First-principles data

formula  system  method  remark  thermodynamic threshold energy at 0 K [eV]
the gas-phase dissociative ionization e⁻ + SiHMe → SiMe⁺ + H + 2 e⁻  -  CCSD(T)//ωB97X-D3(BJ)  not checked against measurements  10.24
gas-phase dissociative ionization e⁻ + SnMe(NMe2) → SnMe⁺ + NMe2 + 2 e⁻  -  PBE0-D3(BJ)//ωB97X-D3(BJ)  not checked against measurements  9.39
gas-phase electron–ScFCl₂ collision process yielding the ScFCl⁺ fragment ion, a neutral Cl atom and 2 free electrons  -  r2SCAN-D4//ωB97X-D3(BJ)  not checked against measurements  12.22
gas-phase dissociative ionization e⁻ + HfCpF → HfF⁺ + Cp + 2 e⁻  -  CCSD(T)//ωB97X-D3(BJ)  not checked against measurements  11.44
gas-phase dissociative ionization e⁻ + Ni(allyl)2 → Ni(allyl)⁺ + allyl + 2 e⁻  -  PBE0-D3(BJ)//ωB97X-D3(BJ)  not checked against measurements  10.03
gas-phase negative ion formation via e⁻ + SnCl₃(OAc) → SnCl₂(OAc) + Cl⁻  -  B2GP-PLYP-D3(BJ)//ωB97X-D3(BJ)  not checked against measurements  -0.04
gas-phase dissociative electron attachment e⁻ + Ru(allyl)I → RuI⁻ + allyl  -  r2SCAN-D4//ωB97X-D3(BJ)  not checked against measurements  1.55
gas-phase ion-pair formation e⁻ + TiF4(thf) → TiF4⁻ + THF⁺ + e⁻  thf: tetrahydrofuran  ωB97M-V//ωB97X-D3(BJ)  not checked against measurements  8.20